Relaxed structures from a DFT study of these cases:
- bulk polar (Pca21) Hf0.5Zr0.5O2; ordered alloy, stress-free
- bulk rock-salt TaN; stress-free
- a shorted capacitor of polar (Pca21) Hf0.5Zr0.5O2 (001) between Ta-ended TaN(111) electrodes; 8 cation planes thick, ordered alloy, rock-salt TaN strained to fit the film, abrupt single-domain model

They can include metastable forms, forms that only their symmetry keeps from distorting, and reference structures, such as a clean host or a free molecule. Many lattices were held, and may come from another functional. Learned potentials proposed many of the starting structures, and made any amorphous part.

A periodic stack of film and electrode (24 Hf, 30 N, 93 O, 40 Ta and 24 Zr atoms), relaxed in r2SCAN+rVV10 with its third lattice vector free:
211
Lattice="5.2453 0 0 0.0046 15.1053 0 -1.9571 5.2648 30.8749" pbc="T T T"
Hf 0.049 9.92 0.048
O 0.891 1.419 0.749
O 0.888 6.482 0.691
O 3.541 10.839 0.709
O 3.557 0.875 0.755
O 3.479 5.808 0.775
O 0.902 11.54 0.83
O 1.473 13.951 1.047
O 1.436 3.856 1.072
O 4.184 8.439 1.069
O 1.536 8.899 1.08
O 4.093 13.498 1.058
O 4.11 3.45 1.157
Hf 0.22 2.474 2.435
Zr 2.835 4.787 2.448
Hf 0.249 7.478 2.429
Zr 2.879 9.909 2.43
Hf 0.227 12.592 2.432
Zr 2.845 14.914 2.413
O 4.606 0.817 3.21
O 1.98 1.486 3.19
O 4.605 5.846 3.218
O 1.975 6.493 3.191
O 4.624 10.906 3.208
O 1.984 11.555 3.206
O 3.908 3.466 3.713
O 1.252 3.831 3.688
O 3.916 8.51 3.663
O 1.268 8.864 3.665
O 3.902 13.558 3.662
O 1.271 13.93 3.665
Zr 2.525 2.464 4.982
Hf -0.095 4.822 4.98
Zr 2.541 7.501 4.957
Hf -0.08 9.852 4.953
Zr 2.543 12.536 4.968
Hf -0.09 14.901 4.959
O 0.77 1.468 5.724
O 3.412 5.816 5.71
O 0.787 6.493 5.73
O 3.419 10.838 5.691
O 0.782 11.526 5.706
O 3.404 15.879 5.683
O 1.472 3.847 6.242
O 4.129 8.485 6.23
O 1.483 8.867 6.224
O 4.123 13.524 6.206
O 1.476 13.909 6.204
O 4.113 3.459 6.251
Hf 0.248 2.497 7.508
Zr 2.868 4.835 7.518
Hf 0.253 7.515 7.503
Zr 2.876 9.852 7.497
Hf 0.239 12.544 7.476
Zr 2.858 14.909 7.486
O 1.997 1.51 8.22
O 1.996 6.529 8.244
O 2.002 11.56 8.177
O 4.633 15.91 8.206
O 4.627 5.844 8.268
O 4.619 10.868 8.256
O 3.928 13.538 8.72
O 1.284 13.913 8.718
O 3.937 3.472 8.789
O 1.289 3.86 8.793
O 3.933 8.489 8.786
O 1.292 8.88 8.781
Zr 2.532 2.498 10.046
Hf -0.097 9.825 10.042
Zr 2.557 12.519 9.984
Hf -0.072 14.9 9.983
Hf -0.087 4.827 10.061
Zr 2.536 7.503 10.063
O 0.782 11.518 10.713
O 3.408 15.882 10.677
O 3.41 5.808 10.786
O 0.786 6.498 10.821
O 3.419 10.838 10.785
O 0.79 16.569 10.789
O 4.126 13.538 11.218
O 1.486 13.883 11.206
O 4.116 3.458 11.334
O 1.474 3.852 11.34
O 1.472 8.868 11.336
O 4.118 8.471 11.35
Hf 0.211 12.522 12.466
Zr 2.829 14.922 12.47
Hf 0.266 2.506 12.584
Zr 2.89 4.841 12.62
Hf 0.27 7.51 12.628
Zr 2.884 9.825 12.608
O -0.653 15.926 13.241
O -0.64 10.886 13.349
O 1.934 11.517 13.252
O 1.994 16.598 13.298
O -0.602 5.825 13.372
O 2.01 6.531 13.371
O 3.877 13.536 13.704
O 1.244 13.905 13.675
O 3.968 3.442 13.895
O 1.33 3.873 13.9
O 3.974 8.468 13.913
O 1.319 8.907 13.904
Zr 2.511 12.526 14.988
Hf -0.108 14.859 14.956
Hf -0.127 4.737 15.2
Zr 2.516 7.561 15.21
Hf -0.159 9.855 15.184
Zr 2.475 17.601 15.172
O 3.503 11.011 15.819
O 1.009 16.304 15.843
O 3.78 6.128 16
O 3.723 16.143 15.975
O 1.108 6.18 16.067
O 1.33 13.76 16.131
O 0.964 11.262 16.184
O 3.98 13.627 16.164
O 3.873 3.586 16.447
O 1.19 8.678 16.414
O 1.21 3.606 16.457
O 3.879 8.704 16.49
Hf -0.221 17.184 17.397
Zr 2.45 5.062 17.469
Hf -0.081 7.352 17.522
Zr 2.41 10.072 17.514
Hf 0.07 12.76 17.518
Zr 2.688 14.815 17.472
O -1.02 5.539 18.626
O 1.475 16.373 18.561
O -1.067 11.336 18.665
Ta 0.585 14.696 19.708
Ta 3.252 13.072 19.785
Ta 0.735 5.508 19.883
Ta 3.316 7.047 19.902
Ta 3.343 16.297 19.865
Ta 3.435 4.072 20.025
Ta 0.639 11.481 20.042
Ta 0.661 8.564 20.149
Ta 3.363 10.046 20.146
Ta 0.787 17.675 20.1
N 1.536 13.173 21.022
N 1.621 16.012 21.112
N 1.661 4.135 21.238
N 1.594 6.973 21.192
N -1.115 14.625 21.186
N -1.154 11.768 21.336
N -1.128 5.599 21.407
N -1.162 8.43 21.415
N 1.692 10.091 21.375
N -1.056 17.644 21.387
Ta -0.194 10.114 22.432
Ta 2.27 14.618 22.511
Ta 2.284 11.733 22.608
Ta -0.034 13.18 22.551
Ta -0.039 16.14 22.567
Ta 2.257 17.613 22.567
Ta -0.063 4.084 22.656
Ta 2.248 5.558 22.686
Ta -0.084 7.041 22.669
Ta 2.284 8.471 22.691
N 3.268 10.118 23.694
N 3.364 13.175 23.729
N 3.327 16.132 23.706
N 3.305 19.125 23.774
N 3.343 7.029 23.854
N 0.5 8.677 23.981
N 0.512 11.565 23.955
N 0.518 17.631 24.045
N 0.549 14.651 24.055
N 0.505 5.547 24.165
Ta 1.533 7.127 25.226
Ta -1.298 8.641 25.189
Ta 1.585 10.107 25.181
Ta -1.308 11.602 25.158
Ta 1.57 13.091 25.15
Ta -1.33 14.655 25.158
Ta 1.604 16.158 25.2
Ta -1.323 17.643 25.229
Ta -1.341 5.524 25.273
Ta 1.579 19.115 25.265
N -0.31 7.129 26.601
N -0.316 10.119 26.591
N -0.313 13.107 26.58
N -0.334 16.126 26.604
N 2.271 5.549 26.72
N 2.304 8.64 26.697
N 2.29 11.578 26.665
N 2.281 14.64 26.65
N 2.26 17.619 26.733
N -0.327 19.11 26.66
Ta -1.183 5.578 28.039
Ta 1.449 7.129 28.036
Ta -1.192 8.578 28.02
Ta 1.379 10.131 28.012
Ta -1.188 11.643 27.991
Ta 1.452 13.08 27.973
Ta -1.215 14.583 27.987
Ta 1.358 16.095 28.004
Ta -1.234 17.637 28.073
Ta 1.427 19.138 28.104
O -0.454 10.116 29.339
O 2.356 11.566 29.313
O 2.244 14.62 29.254
O -0.421 16.084 29.342
O 2.237 17.486 29.345
O 2.274 8.759 29.377
Zr 0.564 7.608 30.773
Hf 3.181 10.128 30.842
Zr 0.644 12.699 30.798
Zr 0.605 17.758 30.765
Hf 3.206 20.238 30.802

A periodic stack of film and electrode (24 Hf, 30 N, 93 O, 40 Ta and 24 Zr atoms), relaxed in r2SCAN+rVV10 with its third lattice vector free:
211
Lattice="5.2453 0 0 0.0046 15.1053 0 -1.089 -4.1814 30.9252" pbc="T T T"
O 3.449 1.05 0.669
O 0.8 1.709 0.674
O 3.455 6.112 0.653
O 3.452 11.22 0.723
O 0.785 11.828 0.675
O 0.772 6.827 0.769
O 4.094 3.729 1.034
O 1.429 4.172 1.025
O 4.009 8.75 1.087
O 1.389 9.226 1.062
O 1.402 14.197 1.145
O 4.048 13.807 1.172
Hf 0.183 2.772 2.402
Zr 2.803 5.157 2.414
Zr 2.787 10.159 2.448
Zr 2.809 0.083 2.469
Hf 0.175 7.832 2.451
Hf 0.176 12.838 2.469
O 1.944 1.811 3.103
O 1.942 11.873 3.14
O 4.574 1.094 3.156
O 4.554 6.144 3.157
O 1.934 6.838 3.15
O 4.566 11.147 3.167
O 3.862 3.762 3.627
O 1.213 4.156 3.628
O 3.857 8.797 3.677
O 1.224 9.199 3.675
O 3.876 13.821 3.704
O 1.228 14.224 3.692
Zr 2.473 2.772 4.947
Hf -0.153 5.118 4.944
Hf -0.157 0.081 4.981
Zr 2.467 7.802 4.984
Hf -0.162 10.151 4.98
Zr 2.468 12.836 4.995
O 3.319 1.048 5.621
O 0.702 1.789 5.64
O 3.331 6.083 5.628
O 3.322 11.115 5.644
O 0.695 6.819 5.658
O 0.689 11.859 5.659
O 4.044 3.738 6.186
O 1.4 4.152 6.185
O 4.036 8.771 6.224
O 1.39 9.187 6.221
O 4.037 13.811 6.23
O 1.392 14.222 6.225
Zr 2.803 0.087 7.505
Hf 0.185 2.785 7.473
Zr 2.804 5.127 7.485
Hf 0.185 7.821 7.499
Zr 2.804 10.156 7.515
Hf 0.181 12.851 7.505
O 1.952 1.822 8.131
O 1.954 6.856 8.145
O 1.956 11.893 8.14
O 4.583 1.071 8.158
O 4.581 6.107 8.163
O 4.582 11.133 8.173
O 3.882 3.745 8.724
O 1.236 4.16 8.725
O 1.237 -0.876 8.751
O 3.885 8.774 8.758
O 1.237 9.194 8.761
O 3.884 13.813 8.754
Hf -0.159 0.071 10.015
Zr 2.472 2.769 10.005
Hf -0.153 5.117 10.001
Zr 2.462 7.814 10.035
Hf -0.169 10.143 10.035
Zr 2.461 12.834 10.033
O 3.316 6.072 10.648
O 3.315 1.033 10.652
O 0.687 1.797 10.664
O 0.688 6.832 10.691
O 3.294 11.09 10.65
O 0.665 11.88 10.66
O 1.395 4.154 11.25
O 4.025 -1.302 11.278
O 1.374 -0.877 11.28
O 4.039 3.738 11.256
O 4.017 8.763 11.299
O 1.377 9.194 11.295
Zr 2.816 0.064 12.541
Hf 0.196 2.782 12.508
Zr 2.81 5.13 12.525
Hf 0.179 12.838 12.543
Hf 0.193 7.836 12.553
Zr 2.801 10.163 12.58
O 1.982 1.831 13.131
O 4.619 11.075 13.134
O 1.985 11.943 13.101
O 4.603 1.061 13.186
O 4.605 6.087 13.17
O 1.97 6.861 13.181
O 3.891 -1.311 13.808
O 1.25 -0.864 13.816
O 3.91 3.744 13.785
O 1.26 4.15 13.775
O 3.899 8.741 13.842
O 1.242 9.201 13.84
Zr 2.51 2.733 14.998
Hf -0.137 5.131 15.01
Hf -0.171 0.072 15.054
Zr 2.453 7.801 15.097
Hf -0.228 10.131 15.08
Zr 2.402 12.85 15.066
O 3.206 11.046 15.475
O 0.603 11.908 15.547
O 3.326 1.023 15.643
O 0.748 1.779 15.676
O 3.358 6.08 15.666
O 0.676 6.84 15.692
O 3.948 -1.329 16.331
O 1.429 4.152 16.308
O 1.266 -0.819 16.423
O 4.083 3.745 16.36
O 1.279 9.206 16.378
O 3.904 8.73 16.463
Hf 0.093 -2.274 17.526
Hf 0.326 2.809 17.495
Zr 2.868 5.026 17.55
Zr 2.669 10.244 17.545
Zr 2.884 -0.059 17.638
Hf 0.232 7.889 17.608
O 4.586 10.951 17.85
O 2.015 12.198 17.864
O 4.282 1.405 18.108
O 1.745 6.592 18.088
O 1.717 1.518 18.468
O 4.417 6.341 18.584
Ta 4.499 10.86 19.883
Ta 1.883 12.309 19.92
Ta 4.261 1.793 20.069
Ta 1.645 3.234 20.071
Ta 1.779 6.324 20.096
Ta 4.304 -1.296 20.238
Ta 1.635 0.315 20.234
Ta 4.243 4.82 20.16
Ta 1.751 9.324 20.234
Ta 4.243 7.781 20.259
N 0.082 -2.839 21.292
N 0.083 6.269 21.329
N -0.076 9.364 21.337
N -0.117 0.311 21.4
N -0.094 3.27 21.363
N 2.448 -1.239 21.504
N 2.46 4.752 21.523
N 2.559 10.874 21.493
N 2.557 1.799 21.557
N 2.438 7.787 21.604
Ta 3.533 -2.728 22.731
Ta 0.596 -1.305 22.74
Ta 3.487 6.294 22.734
Ta 0.601 7.798 22.748
Ta 3.508 9.334 22.719
Ta 3.495 0.203 22.758
Ta 0.693 1.782 22.763
Ta 3.544 3.364 22.815
Ta 0.586 4.78 22.798
Ta 0.626 10.856 22.752
N 1.675 -2.747 23.92
N 1.654 0.235 23.897
N 1.671 3.305 23.936
N 1.665 6.318 23.917
N 1.643 9.323 23.882
N 4.142 1.759 24.138
N 4.111 10.823 24.148
N 4.13 -1.254 24.245
N 4.133 7.835 24.193
N 4.105 4.836 24.278
Ta -0.062 0.281 25.344
Ta 2.294 7.857 25.345
Ta -0.087 -2.806 25.371
Ta 2.286 -1.224 25.371
Ta 2.306 1.776 25.359
Ta -0.084 3.273 25.369
Ta 2.256 4.823 25.398
Ta -0.083 6.33 25.393
Ta -0.061 9.365 25.364
Ta 2.286 10.832 25.356
N 3.269 -2.803 26.746
N 3.298 0.302 26.728
N 3.276 6.329 26.734
N 0.633 -1.275 26.832
N 0.634 1.799 26.826
N 3.26 3.266 26.763
N 0.663 7.862 26.844
N 3.288 9.36 26.757
N 0.622 4.745 26.865
N 0.631 10.838 26.859
Ta 2.428 -1.231 28.132
Ta 2.446 7.842 28.147
Ta -0.233 -2.755 28.195
Ta -0.211 0.27 28.157
Ta 2.368 1.754 28.186
Ta -0.278 3.277 28.202
Ta 2.416 4.816 28.194
Ta -0.209 6.308 28.158
Ta -0.24 9.314 28.184
Ta 2.372 10.863 28.187
O 0.592 1.8 29.464
O 3.211 9.396 29.502
O 0.538 10.769 29.523
Zr 1.402 3.573 30.842
Hf 4.033 -4.102 30.913
Zr 1.447 -1.476 30.899
Hf 4.065 1.039 30.875
Hf 3.984 5.991 30.887
Zr 1.383 8.595 30.921
